Task: estimate the DFT (r2SCAN) result for a missing oxygen atom near the interface of o-HfO2(100) on a-Al2O3 (d = 0.8 Å from interface 1 into the orthorhombic HfO2 layer, nearest neighbours 1 Al, 2 Hf) (remark: one site in one model; shallow levels aren't counted; a charge that is stable in HSE06 wasn't tried in r2SCAN).
Answer: most stable charge state for EF at the valence band maximum of orthorhombic HfO2 2 e and q_stable at EF = E_CBM of orthorhombic HfO2 0.00 e